DFT results

Q: What does r2SCAN give for yttrium hexaboride (YB6) [Pm-3m, No. 221]?
A: The R at λ = 450 nm is 27 %, the R at λ = 550 nm is 15 %, the R at λ = 633 nm is 6 % and the R at λ = 650 nm is 15 %.

Q: What does r2SCAN give for Sc3MnRh4 [P4/mmm, No. 123]?
A: The R at λ = 450 nm is 37 %, the R at λ = 550 nm is 44 %, the R at λ = 633 nm is 56 % and the R at λ = 650 nm is 58 %.

Task: estimate the r2SCAN result for ZrPd6Si4 [P-6m2].
Answer: R at λ = 450 nm 47 %, R at λ = 550 nm 48 %, R at λ = 633 nm 49 % and R at λ = 650 nm 50 %

Q: What does r2SCAN give for CaAuGe [Pnma, No. 62]?
A: The R at λ = 450 nm is 50 %, the R at λ = 550 nm is 47 %, the R at λ = 633 nm is 42 % and the R at λ = 650 nm is 42 %.

Q: What does r2SCAN give for Hf3Pd2Cu [P4/mmm, No. 123]?
A: The R at λ = 450 nm is 37 %, the R at λ = 550 nm is 58 %, the R at λ = 633 nm is 67 % and the R at λ = 650 nm is 68 %.

Task: estimate the r2SCAN result for Au3Sb2 [C2/c, No. 15].
Answer: R at λ = 450 nm 56 %, R at λ = 550 nm 57 %, R at λ = 633 nm 56 % and R at λ = 650 nm 57 %

Q: What does r2SCAN give for YPd4Cu3 [P4/mmm, No. 123]?
A: The R at λ = 450 nm is 55 %, the R at λ = 550 nm is 57 %, the R at λ = 633 nm is 57 % and the R at λ = 650 nm is 56 %.

Q: What does r2SCAN give for Ba2Zn2Al [C2/m, No. 12]?
A: The R at λ = 450 nm is 49 %, the R at λ = 550 nm is 48 %, the R at λ = 633 nm is 52 % and the R at λ = 650 nm is 53 %.

Q: What does r2SCAN give for ScNi4Ga2Al [R-3m]?
A: The R at λ = 450 nm is 42 %, the R at λ = 550 nm is 49 %, the R at λ = 633 nm is 50 % and the R at λ = 650 nm is 50 %.

Task: estimate the r2SCAN result for HfCu6Ga6 [Immm, No. 71].
Answer: R at λ = 450 nm 57 %, R at λ = 550 nm 56 %, R at λ = 633 nm 58 % and R at λ = 650 nm 59 %

Q: What does r2SCAN give for Ca2Ag5Ga5 [Pmmm, No. 47]?
A: The R at λ = 450 nm is 59 %, the R at λ = 550 nm is 59 %, the R at λ = 633 nm is 62 % and the R at λ = 650 nm is 64 %.

Q: What does r2SCAN give for La4O3N [Cmmm, No. 65]?
A: The R at λ = 450 nm is 4 %, the R at λ = 550 nm is 60 %, the R at λ = 633 nm is 77 % and the R at λ = 650 nm is 80 %.

Task: estimate the r2SCAN result for Zr2FeRu [P4/mmm, No. 123].
Answer: R at λ = 450 nm 53 %, R at λ = 550 nm 52 %, R at λ = 633 nm 52 % and R at λ = 650 nm 53 %

Task: estimate the r2SCAN result for Pd6Ag5Au [Cmmm, No. 65].
Answer: R at λ = 450 nm 49 %, R at λ = 550 nm 55 %, R at λ = 633 nm 58 % and R at λ = 650 nm 59 %

Q: What does r2SCAN give for SrAg10Al2 [Fmmm, No. 69]?
A: The R at λ = 450 nm is 74 %, the R at λ = 550 nm is 78 %, the R at λ = 633 nm is 80 % and the R at λ = 650 nm is 80 %.

Q: What does r2SCAN give for SrAg3Al3 [P2_1/m, No. 11]?
A: The R at λ = 450 nm is 65 %, the R at λ = 550 nm is 64 %, the R at λ = 633 nm is 65 % and the R at λ = 650 nm is 65 %.

Task: estimate the r2SCAN result for Cr6AlSi [Pm-3, No. 200].
Answer: R at λ = 450 nm 57 %, R at λ = 550 nm 54 %, R at λ = 633 nm 56 % and R at λ = 650 nm 57 %

Task: estimate the r2SCAN result for Sr4MgZn2 [R-3m, No. 166].
Answer: R at λ = 450 nm 50 %, R at λ = 550 nm 49 %, R at λ = 633 nm 51 % and R at λ = 650 nm 53 %

Q: What does r2SCAN give for Y3NiGa3Ge2 [P-62m, No. 189]?
A: The R at λ = 450 nm is 52 %, the R at λ = 550 nm is 50 %, the R at λ = 633 nm is 50 % and the R at λ = 650 nm is 50 %.

Task: estimate the r2SCAN result for La2B3Cl [P-6m2, No. 187].
Answer: R at λ = 450 nm 40 %, R at λ = 550 nm 39 %, R at λ = 633 nm 43 % and R at λ = 650 nm 42 %

Q: What does r2SCAN give for Y3Ir2Ag [P4/mmm]?
A: The R at λ = 450 nm is 34 %, the R at λ = 550 nm is 47 %, the R at λ = 633 nm is 59 % and the R at λ = 650 nm is 60 %.

Q: What does r2SCAN give for La2AuGa [P4/mmm]?
A: The R at λ = 450 nm is 59 %, the R at λ = 550 nm is 61 %, the R at λ = 633 nm is 62 % and the R at λ = 650 nm is 63 %.

Q: What does r2SCAN+rVV10 give for La4BiTe7 [P-4m2, No. 115]?
A: The R at λ = 450 nm is 34 %, the R at λ = 550 nm is 28 %, the R at λ = 633 nm is 26 % and the R at λ = 650 nm is 25 %.

Task: estimate the r2SCAN result for ZrRhPdAl [I-4m2, No. 119].
Answer: R at λ = 450 nm 47 %, R at λ = 550 nm 53 %, R at λ = 633 nm 51 % and R at λ = 650 nm 51 %